DFT results

compound, symmetry, system, theory, remark, result, expt.
tetragonal CsAgCdTe2(100), "I-4m2, tetragonal", 6.8 Å film, HSE06, -, calculated minimum direct band gap 1.452 eV, -
monoclinic Mg2Zn2Se3Te(010), "Cm, monoclinic", 10.4 Å film, HSE06, -, calculated minimum direct band gap 3.067 eV, -
rhombohedral SrIn2SnO6, "R-3, rhombohedral", -, HISS+SOC, -, calculated minimum direct band gap 4.884 eV, -
monoclinic Nb3Ni5Sb5, "C2, monoclinic", -, HISS+SOC, -, calculated minimum direct band gap 1.067 eV; directionally averaged hole effective mass (harmonic mean) 0.731 m_0, -
rhombohedral In4P3As, "R3m, rhombohedral", -, PBEsol, -, calculated minimum direct band gap 0.213 eV, -
tetragonal CaHfV2O8(100), "I-4m2, tetragonal", 10.5 Å film, HSE06, -, calculated minimum direct band gap 4.170 eV, -
monoclinic HfZrS3Se, "C2/m, monoclinic", "two-dimensional (2D) nanosheet, 1 layer", r²SCAN+rVV10, -, calculated minimum direct band gap 1.245 eV, -
NaCdSbS3, C2/c, "(110) surface, 8.5 Å film", LDA, -, calculated minimum direct band gap 0.730 eV, -
tetragonal tricalcium aluminate(101), "I4/mmm, tetragonal", 3.6 Å film, HISS, -, calculated minimum direct band gap 5.342 eV, -
orthorhombic InAlBP3(010), "Imm2, orthorhombic", 7.4 Å film, TASK, doubtful: the gap is so narrow that the bands may be crossed or inverted, calculated minimum direct band gap 0.996 eV, -
K4NaAt5, R-3m, -, mBEEF, -, calculated minimum direct band gap 3.679 eV, -
Al2S3, C2/m, "(100) surface, 14.9 Å film", GW (G0W0 from r²SCAN), -, calculated minimum direct band gap 3.554 eV, "bulk Al2S3 (α, P61): band gap = 4.1 eV (300 K)"
MgCN2, R-3m, "(11-20) surface, 6.5 Å film", BLYP, -, calculated minimum direct band gap 3.738 eV, -
trigonal Ra2SrPo3(10-10), "P-3m1, trigonal", 8.7 Å film, TM, -, calculated minimum direct band gap 1.164 eV, -
Ti2Ru3Sb2, R3m, -, r²SCAN+SOC, -, calculated minimum direct band gap 0.966 eV, -
monoclinic Ag2SiSe3, "P21/c, monoclinic", -, HISS+SOC, -, calculated minimum direct band gap 2.235 eV, -
Mo3S3SeTe2, Cm, -, LDA, -, calculated minimum direct band gap 0.982 eV, -
rhombohedral RaSnF6(11-20), "R-3, rhombohedral", 11.3 Å film, HSE06, -, calculated minimum direct band gap 7.458 eV, -
CaHgI2, R-3m, -, HSE06, -, calculated minimum direct band gap 4.334 eV, -
rhombohedral Cd3ZnS3Te(11-20), "R3m, rhombohedral", 12.4 Å film, HSE06, -, calculated minimum direct band gap 2.312 eV, -
tetragonal BiSO(100), "I4/mmm, tetragonal", 3.9 Å film, HSE06, -, calculated minimum direct band gap 2.557 eV, -
orthorhombic copper(III) oxide(010), "Fdd2, orthorhombic", 14.9 Å film, HISS, -, calculated minimum direct band gap 2.150 eV, -
hexagonal cadmium oxide(10-11), "P63/mmc, hexagonal", 8.2 Å film, r2SCAN, -, calculated minimum direct band gap 0.864 eV, bulk CdO (Fm-3m): smallest direct gap = 2.35 eV (295 K)
tetragonal InAlBi2(110), "I-42d, tetragonal", 4.6 Å film, r2SCAN, -, calculated minimum direct band gap 1.389 eV, -
monoclinic calcium metavanadate, "C2/c, monoclinic", -, HISS, -, calculated minimum direct band gap 5.615 eV, -
monoclinic AgGaOS(110), "P21/c, monoclinic", 9.2 Å film, r2SCAN, -, calculated minimum direct band gap 2.115 eV, -
monoclinic TlHClBr(010), "Cm, monoclinic", 15.0 Å film, HSE06, -, calculated minimum direct band gap 4.425 eV, -
monoclinic InGa3N3As(010), "Cm, monoclinic", 3.5 Å film, HSE06, -, calculated minimum direct band gap 3.007 eV, -
trigonal MgCd3Zn2S6(10-10), "P31m, trigonal", 12.0 Å film, PBEsol, -, calculated minimum direct band gap 2.083 eV, -
tetragonal Ba4SbBiO(100), "I4mm, tetragonal", 5.2 Å film, r2SCAN, -, calculated minimum direct band gap 0.927 eV, -
tetragonal Cs2PbF2Cl2(100), "I4/mmm, tetragonal", 9.7 Å film, N12-SX, -, calculated minimum direct band gap 5.098 eV, -
orthorhombic TlCO2H, "Pnna, orthorhombic", -, HISS+SOC, -, calculated minimum direct band gap 4.889 eV, -